Computed values

yttrium oxybromide (space group #129) by r²SCAN+rVV10 → computed band gap E_g 4.9 eV
sodium zinc oxide Na4ZnO3 (space group #2) by DFT-r2SCAN → computed band gap E_g 2.0 eV
yttrium zinc scandium oxide YZnScO4 (space group #160) by DFT-HSE06 → computed band gap E_g 4.6 eV
lithium disulfide (space group #140) by DFT-HSE06 → computed band gap E_g 2.6 eV
copper(III) oxide (space group #167) by DFT-PBE → computed band gap E_g 0.0 eV
AgGaSiTe4 (space group Pc) by DFT-HSE06 → computed band gap E_g 1.9 eV
Li12O5(O2) (space group Cmmm) by DFT-HSE06 → computed band gap E_g 5.8 eV
P-gold(I) bromide by DFT-HSE06 → computed band gap E_g 2.5 eV
lutetium iron oxide LuFeO3 (space group #63) by r²SCANh → computed band gap E_g 2.5 eV; vs measured: LuFeO3 (orthorhombic perovskite, Pnma): optical gap 2.06 eV (powder, direct-transition Tauc fit, UV-vis absorbance)
BaCoMnOSe2 (space group #11) by DFT-HSE06 → computed band gap E_g 2.9 eV
vanadium boride V2B (space group #87), treated as non-magnetic by DFT-PBE → computed band gap E_g 0.0 eV
BaHgOTe (space group #186) by HSEsol → computed band gap E_g 1.5 eV
indium(I) iodide (space group #221) by HSEsol → computed band gap E_g 1.0 eV
EuCl2·2H2O (space group #12) by r²SCAN+rVV10 → computed band gap E_g 0.8 eV
magnesium aluminum tantalum oxide Mg2AlTaO6 (space group #146) by DD-RSH-CAM with spin-orbit coupling → computed band gap E_g 7.9 eV
As2Te11Cl4 (space group #5) by DFT-HSE06 → computed band gap E_g 1.2 eV